{"compound": "Co1 Cr3 Sn2", "space_group": "P4mm", "method": "PBEsol+DMFT", "maximum PM-phase persistent d-shell moment [μB]": 3.174, "largest instantaneous d-shell moment m_inst [μB]": 3.495}
{"compound": "Ni1 O1", "space_group": "P4_2/mmc", "method": "PBEsol+DMFT", "maximum PM-phase persistent d-shell moment [μB]": 1.801, "largest instantaneous d-shell moment m_inst [μB]": 1.858}
{"compound": "Nb3 Pt2 V3", "space_group": "Pmm2", "method": "PBEsol+DMFT", "maximum PM-phase persistent d-shell moment [μB]": 0.607, "largest instantaneous d-shell moment m_inst [μB]": 2.004, "quasiparticle mass renormalisation": 1.393}
{"compound": "Ti2RuSi2", "space_group": "Immm", "system": "-0.8% biaxial strain in the (001) plane", "method": "PBEsol+DMFT", "maximum PM-phase persistent d-shell moment [μB]": 0.115, "largest instantaneous d-shell moment m_inst [μB]": 1.625, "quasiparticle mass renormalisation": 1.165}
{"compound": "Mn1 Nb5", "space_group": "P4/mmm", "method": "PBEsol+DMFT", "maximum PM-phase persistent d-shell moment [μB]": 0.321, "largest instantaneous d-shell moment m_inst [μB]": 2.002, "quasiparticle mass renormalisation": 1.175}
{"compound": "Fe5 Mn1", "space_group": "P2/m", "method": "PBEsol+DMFT", "maximum PM-phase persistent d-shell moment [μB]": 1.976, "largest instantaneous d-shell moment m_inst [μB]": 2.693}
{"compound": "ordered Zr0.5Ti0.5V5", "space_group": "C2/m", "method": "PBEsol+DMFT", "maximum PM-phase persistent d-shell moment [μB]": 0.682, "largest instantaneous d-shell moment m_inst [μB]": 2.029, "quasiparticle mass renormalisation": 1.409}
{"compound": "Co1 Ga1 Mn2", "space_group": "F-43m", "system": "(111) plane strained biaxially by +2.4%, remaining dimensions unchanged", "method": "PBEsol+DMFT", "maximum PM-phase persistent d-shell moment [μB]": 3.436, "largest instantaneous d-shell moment m_inst [μB]": 3.624}
{"compound": "Mn2CoGe", "space_group": "F-43m", "system": "+1.5% uniaxial strain along [001]", "method": "PBEsol+DMFT", "maximum PM-phase persistent d-shell moment [μB]": 3.320, "largest instantaneous d-shell moment m_inst [μB]": 3.525}
{"compound": "Cs2 Fe4 S1 Se3", "space_group": "Amm2", "method": "PBEsol+DMFT", "maximum PM-phase persistent d-shell moment [μB]": 0.438, "largest instantaneous d-shell moment m_inst [μB]": 1.905, "quasiparticle mass renormalisation": 1.595}
{"compound": "WMoS3Se", "space_group": "P3m1", "system": "at 4 GPa", "method": "PBEsol+DMFT", "maximum PM-phase persistent d-shell moment [μB]": 0.062, "largest instantaneous d-shell moment m_inst [μB]": 1.724}
{"compound": "As2 Si2 Ta1 Ti1", "space_group": "P4mm", "method": "PBEsol+DMFT", "maximum PM-phase persistent d-shell moment [μB]": 0.066, "largest instantaneous d-shell moment m_inst [μB]": 1.611, "quasiparticle mass renormalisation": 1.048}
{"compound": "La1 Mn1 P2 Ru1", "space_group": "I-4m2", "method": "PBEsol+DMFT", "maximum PM-phase persistent d-shell moment [μB]": 0.549, "largest instantaneous d-shell moment m_inst [μB]": 2.000, "quasiparticle mass renormalisation": 1.348}
{"compound": "In2 Nb1 O8 Ta1", "space_group": "P2", "system": "+1.5% (010) biaxial strain", "method": "PBEsol+DMFT", "maximum PM-phase persistent d-shell moment [μB]": 0.000, "largest instantaneous d-shell moment m_inst [μB]": 1.354}
{"compound": "VHfS3Se", "space_group": "P3m1", "method": "PBEsol+DMFT", "maximum PM-phase persistent d-shell moment [μB]": 0.957, "largest instantaneous d-shell moment m_inst [μB]": 1.970, "quasiparticle mass renormalisation": 1.921}
{"compound": "B2 Ba1 Rh3", "space_group": "P6/mmm", "method": "PBEsol+DMFT", "maximum PM-phase persistent d-shell moment [μB]": 0.009, "largest instantaneous d-shell moment m_inst [μB]": 1.186, "quasiparticle mass renormalisation": 1.066}
{"compound": "P1 Si1 Te2 Ti2", "space_group": "P-4m2", "system": "with the lattice vectors of Hf2SiPTe2", "method": "PBEsol+DMFT", "maximum PM-phase persistent d-shell moment [μB]": 0.097, "largest instantaneous d-shell moment m_inst [μB]": 1.601, "quasiparticle mass renormalisation": 1.129}
{"compound": "Ga1 Ru1 Sr2", "space_group": "R3m", "system": "+0.75% (0001) biaxial strain", "method": "PBEsol+DMFT", "maximum PM-phase persistent d-shell moment [μB]": 0.105, "largest instantaneous d-shell moment m_inst [μB]": 1.383, "quasiparticle mass renormalisation": 1.095}
{"compound": "Mg1 Mn2 Sc3", "space_group": "P4/mmm", "system": "with the lattice vectors of MgSc3Ru2", "method": "PBEsol+DMFT", "maximum PM-phase persistent d-shell moment [μB]": 2.015, "largest instantaneous d-shell moment m_inst [μB]": 2.650}
{"compound": "Hf1 O8 Ti1 Zr2", "space_group": "I-42m", "method": "PBEsol+DMFT", "maximum PM-phase persistent d-shell moment [μB]": 0.000, "largest instantaneous d-shell moment m_inst [μB]": 1.185}
{"compound": "Cr1 N1 Y2", "space_group": "R-3m", "method": "PBEsol+DMFT", "maximum PM-phase persistent d-shell moment [μB]": 4.732, "largest instantaneous d-shell moment m_inst [μB]": 4.766}
{"compound": "Mg3NbIr4", "space_group": "P4/mmm", "method": "PBEsol+DMFT", "maximum PM-phase persistent d-shell moment [μB]": 0.042, "largest instantaneous d-shell moment m_inst [μB]": 1.672, "quasiparticle mass renormalisation": 1.015}
{"compound": "La1 Ru1 Sc1", "space_group": "P4/nmm", "method": "PBEsol+DMFT", "maximum PM-phase persistent d-shell moment [μB]": 0.043, "largest instantaneous d-shell moment m_inst [μB]": 1.466, "quasiparticle mass renormalisation": 1.024}
{"compound": "In1 V2 Zn5", "space_group": "C222", "method": "PBEsol+DMFT", "maximum PM-phase persistent d-shell moment [μB]": 3.133, "largest instantaneous d-shell moment m_inst [μB]": 3.444}